DFT results

compound; space group; case; method; remark; result
CoGeSe; P21/c; -; r2SCAN+rVV10; -; mean atomic volume 16 A^3/atom
Ra3Ge2Si2Se; Ima2; -; hybrid DFT (HSE06); -; "theoretical smallest direct band-gap energy Eg,dir 1.25 eV; theoretical band gap with SOC 1.25 eV"
Ba3Pt4Zn4; I-43m, #217; -; DFT (r2SCAN); -; mean atomic volume 23 A^3/atom
Au4SnS2F4; P4/mnc; -; r2SCAN+rVV10; -; magnetization M 0.0 Bohr magnetons per atom
KCuZrSe3; Cmcm, #63; -; r2SCAN+rVV10; -; mean atomic volume 24 A^3/atom
Rb2Si4O9; P6_3/m, #176; gap: G0W0, wavelength: 193, thickness: 500; DFT (r2SCAN); -; theoretical Kane parameter Ep for the transition across the lowest direct bandgap 0.00 eV
Mg2Pt3O6(OH)4; R-3, #148; -; DFT (r2SCAN); with most of the surface rearranged; "largest {hkl} Wulff area fraction 83 %; particle flatness (Wulff model) 1; elongation of the Wulff polyhedron 3.43"
Ag7Hg(AsO4)(SO4)Te2; P2_1, #4; -; DFT (r2SCAN); -; "shear modulus 18 GPa; tensile modulus 48 GPa"
Rb3Nd3SeS5; P6_3, #173; start: r²SCAN; GW (G0W0@r2SCAN); 4f levels left out; theoretical electronic band gap 4.0 eV
Zr2Ru9AlC3; Pmmm; -; DFT (r2SCAN); -; mean atomic volume 13 A^3/atom
Sr4HfIr2TaO12; R-3, #148; -; DFT (r2SCAN); -; enthalpy of formation -2.7 eV/atom
TiGe; Pnma; elements: metals; DFT (r2SCAN); -; minimum anti-site pair energy 4.43 eV
Ti4Ge2N3; P63/mmc; (0001) surface, sites: 1; RPA, on RPBE's structures; -; E_ads^RPA(CO) -0.01 eV
Sr4Ni3O10; Pbca, #61; -; hybrid DFT (HSE06); -; theoretical smallest direct band-gap energy Eg,dir 2.25 eV
LaLuSe3; P21/m; (121) surface; r2SCAN+rVV10; -; specific surface energy 0.8 J/m2
silver tellurate; Fd-3m, #227; -; DFT (r2SCAN); -; theoretical electronic band gap 0.0 eV